crystal & system & functional & remark & result \\
\hline
non-crystalline In-Ga oxide of metal composition In:Ga = 1:1 & Ga atom (neighbours O at 1.86, 1.88, 1.90, 1.98 and 1.98 Å; nearest metal Ga at 2.88 Å; 3.92 Å from the defect) at an O vacancy (charge +2; the missing O was bonded to 2 In and 1 Ga; nearest metals In at 2.1 Å, In at 2.7 Å, Ga at 3.0 Å, Ga at 3.1 Å and Ga at 3.2 Å) & LAK on r2SCAN geometries & such values missed their lab check; a learned potential made the glass; includes a lasting rearrangement of the glass & ⁷¹Ga NMR quadrupolar coupling parameter C_Q 11.4 MHz; asymmetry ηQ of the quadrupole coupling tensor 0.82 \\
amorphous Ga-Zn oxide (Ga:Zn = 5:1) & Ga atom (bonded to 4 O; 3.52 Å from the defect) at interstitial H (charge +1; as a hydroxyl; nearest metals Ga at 2.3 Å, Ga at 2.4 Å, Zn at 2.4 Å, Ga at 2.7 Å and Ga at 2.8 Å) & DFT (r2SCAN) & such values missed their lab check; a learned potential made the glass & ⁷¹Ga NMR quadrupolar coupling parameter C_Q 14.9 MHz; asymmetry ηQ of the quadrupole coupling tensor 0.55 \\
non-crystalline In–Ga–Zn oxide with [In]:[Ga]:[Zn] = 2:3:1 & Ga atom (bonded to 5 O; 3.41 Å from the defect) at interstitial H (charge +1; as a hydroxyl; nearest metals Ga at 2.4 Å, Ga at 2.7 Å, In at 2.7 Å, Zn at 2.8 Å and Ga at 2.9 Å) & LAK on r2SCAN geometries & such values missed their lab check; a learned potential made the glass & ⁷¹Ga NMR quadrupolar coupling parameter C_Q 17.8 MHz \\
InGaZnO₄ with an amorphous structure & Ga atom (bonded to 4 O; 2.84 Å from the defect) at interstitial H (charge -1; as H on metal; nearest metals Zn at 1.7 Å, Zn at 1.7 Å, Ga at 2.8 Å, Zn at 3.4 Å and Ga at 3.5 Å) & HSE06 on r2SCAN geometries & such values missed their lab check; a learned potential made the glass; usually not the lowest form at this charge; includes a lasting rearrangement of the glass & ⁷¹Ga NMR quadrupolar coupling parameter C_Q 24.7 MHz \\
non-crystalline In–Ga–Zn oxide with [In]:[Ga]:[Zn] = 1:3:2 & Ga atom (bonded to 4 O; 3.87 Å from the defect) at an O vacancy holding one H (charge -1; as H on metal; the missing O was bonded to 3 Ga; nearest metals Ga at 1.4 Å, In at 2.1 Å, Zn at 2.4 Å, Ga at 3.3 Å and Ga at 3.4 Å) & DFT (r2SCAN) & such values missed their lab check; a learned potential made the glass; metals trap two of the electrons, and in HSE06 such forms are almost never as stable as charge +1 & ⁷¹Ga NMR quadrupolar coupling parameter C_Q 10.9 MHz; asymmetry ηQ of the quadrupole coupling tensor 0.71 \\
non-crystalline Ga-Zn oxide of metal composition Ga:Zn = 1:1 & Ga atom (bonded to 4 O; 3.77 Å from the defect) at an O vacancy (charge +2; the missing O was bonded to 1 Ga and 3 Zn; nearest metals Zn at 2.0 Å, Zn at 2.3 Å, Zn at 2.5 Å, Ga at 3.2 Å and Ga at 3.2 Å) & HSE06 on r2SCAN geometries & such values missed their lab check; a learned potential made the glass; includes a lasting rearrangement of the glass & ⁷¹Ga NMR quadrupolar coupling parameter C_Q -26.4 MHz \\
non-crystalline In–Ga–Zn oxide with [In]:[Ga]:[Zn] = 1:1:4 & Ga atom (bonded to 4 O; 3.10 Å from the defect) at an O vacancy holding two H (charge 0; as two H on metals; the missing O was bonded to 2 Ga and 1 Zn; nearest metals Zn at 1.9 Å, Ga at 1.9 Å, Ga at 2.1 Å, Ga at 3.0 Å and Ga at 3.1 Å) & DFT (r2SCAN) & such values missed their lab check; a learned potential made the glass; includes a lasting rearrangement of the glass; the sign means little, as η is near 1 & ⁷¹Ga NMR quadrupolar coupling parameter C_Q -5.9 MHz; asymmetry ηQ of the quadrupole coupling tensor 0.91 \\
non-crystalline In–Ga–Zn oxide with [In]:[Ga]:[Zn] = 1:4:1 & Ga atom (bonded to 4 O; 3.35 Å from the defect) at interstitial H (charge -1; as H on metal; nearest metals Ga at 1.6 Å, Ga at 2.2 Å, Ga at 3.2 Å, Ga at 3.3 Å and In at 3.4 Å) & HSE06 on r2SCAN geometries & such values missed their lab check; a learned potential made the glass; usually not the lowest form at this charge; includes a lasting rearrangement of the glass; the sign means little, as η is near 1 & ⁷¹Ga NMR quadrupolar coupling parameter C_Q 8.1 MHz \\
Ga₂O₃ with an amorphous structure & Ga atom (bonded to 4 O; 3.27 Å from the defect) at an O vacancy (charge 0; the missing O was bonded to 3 Ga; nearest metals Ga at 1.3 Å, Ga at 1.7 Å, Ga at 3.0 Å, Ga at 3.2 Å and Ga at 3.3 Å) & HSE06 on r2SCAN geometries & such values missed their lab check; a learned potential made the glass; includes a lasting rearrangement of the glass & ⁷¹Ga NMR quadrupolar coupling parameter C_Q -9.0 MHz \\
non-crystalline In–Ga–Zn oxide with [In]:[Ga]:[Zn] = 4:2:3 & Ga atom (bonded to 4 O; to 5 O without the defect; 2.82 Å from the defect) at an O vacancy holding one H (charge -1; as H on metal; the missing O was bonded to 3 In; nearest metals In at 1.7 Å, In at 2.1 Å, In at 2.3 Å, Ga at 3.0 Å and Zn at 3.1 Å) & DFT (r2SCAN) & such values missed their lab check; a learned potential made the glass; it may ionize in a larger cell; metals trap two of the electrons, and in HSE06 such forms are almost never as stable as charge +1; the sign means little, as η is near 1 & ⁷¹Ga NMR quadrupolar coupling parameter C_Q 11.8 MHz; asymmetry ηQ of the quadrupole coupling tensor 0.92 \\
amorphous In-Ga-Zn oxide (In:Ga:Zn = 1:1:2) & Ga atom (bonded to 4 O at 1.78 to 1.93 Å), defect-free, quenched sample 5 & DFT (r2SCAN) & such values missed their lab check; a learned potential made the glass & ⁷¹Ga NMR quadrupolar coupling parameter C_Q -24.1 MHz; asymmetry ηQ of the quadrupole coupling tensor 0.49 \\
amorphous In-Ga-Zn oxide (In:Ga:Zn = 2:1:2) & Ga atom (bonded to 4 O; 3.61 Å from the defect) at interstitial H (charge -1; as H on metal; nearest metals Zn at 1.7 Å, In at 1.8 Å, In at 2.4 Å, In at 3.1 Å and Zn at 3.6 Å) & DFT (r2SCAN) & such values missed their lab check; a learned potential made the glass; usually not the lowest form at this charge & ⁷¹Ga NMR quadrupolar coupling parameter C_Q 21.3 MHz; asymmetry ηQ of the quadrupole coupling tensor 0.43 \\
amorphous In-Ga-Zn oxide (In:Ga:Zn = 2:2:1) & Ga atom (bonded to 4 O at 1.83 to 1.91 Å), defect-free, quenched sample 3 & DFT (r2SCAN) & such values missed their lab check; a learned potential made the glass & ⁷¹Ga NMR quadrupolar coupling parameter C_Q -14.6 MHz; asymmetry ηQ of the quadrupole coupling tensor 0.26 \\
non-crystalline Ga-Zn oxide of metal composition Ga:Zn = 1:2 & Ga atom (bonded to 4 O; 3.80 Å from the defect) at interstitial H (charge -1; as a hydroxyl; nearest metals Ga at 2.3 Å, Zn at 2.3 Å, Zn at 2.4 Å, Zn at 2.6 Å and Zn at 2.7 Å) & DFT (r2SCAN) & such values missed their lab check; a learned potential made the glass; metals trap two of the electrons, and in HSE06 such forms are almost never as stable as charge +1; includes a lasting rearrangement of the glass & ⁷¹Ga NMR quadrupolar coupling parameter C_Q 26.3 MHz; asymmetry ηQ of the quadrupole coupling tensor 0.21 \\
non-crystalline In-Ga oxide of metal composition In:Ga = 1:5 & Ga atom (bonded to 5 O at 1.89 to 2.05 Å), quenched sample no. 1, free of defects & LAK on r2SCAN geometries & such values missed their lab check; a learned potential made the glass & ⁷¹Ga NMR quadrupolar coupling parameter C_Q 15.4 MHz \\
non-crystalline In–Ga–Zn oxide with [In]:[Ga]:[Zn] = 1:2:1 & Ga atom (bonded to 4 O at 1.82 to 1.85 Å), quenched sample no. 3, free of defects & r2SCAN with semicore states & such values missed their lab check; a learned potential made the glass & ⁷¹Ga NMR quadrupolar coupling parameter C_Q -13.0 MHz \\